crystal	symmetry	method	remark	enthalpy of formation [eV per atom]	expt.
trigonal Mg2BaSb2	P-3m1	DFT (PBEsol)	-	-0.8	-
wurtzite ZnSe	P63mc	r2SCAN+D3(BJ)	-	-0.8	ZnSe (F-43m): formation enthalpy -163 kJ/mol (298 K)
Nb2VN3	P-6m2	r2SCAN meta-GGA	-	-1.3	-
cubic ordered Hf0.75Ti0.25N	Pm-3m	DFT (PBEsol)	-	-1.9	-
cubic Al2NiRu	Fm-3m	r2SCAN meta-GGA	-	-0.7	-
orthorhombic ordered Hf0.5Ti0.5Si2	F222	PET-OMat-S (machine-learned potential)	-	-0.5	-
CaCu5-type Cu5La	P6/mmm	DFT (PBE)	-	-0.1	formation enthalpy -75.7 kJ/mol (298 K)
YAlN2	P3m1	PET-OMat-S (machine-learned potential)	-	-1.3	-
rhombohedral aluminum carbide	-	DFT (PBEsol)	-	-0.1	formation enthalpy -51.6 kcal/mol (298 K)
trigonal AlCuTi2	P3m1	PET-MAD-S 1.6 (machine-learned potential)	-	-0.1	-
hexagonal Mo2CSi	P-6m2	SevenNet-l3i5 (machine-learned potential)	-	-0.2	-
hexagonal Zn5Sr	P6/mmm	DFT (PBE)	-	-0.2	-
tetragonal PbCdSe2	P-4m2	DFT-LDA	-	-0.3	-
YScIn2N4	R3m	PET-OMat-S+D3(BJ) (machine-learned potential)	-	-0.9	-
trigonal In2GaP3	P3m1	DFT (PBE)	-	-0.3	-
tetragonal RhLaSi3	I4mm	revPBE	doubtful: it includes the strain energy of another functional's geometry	-0.8	-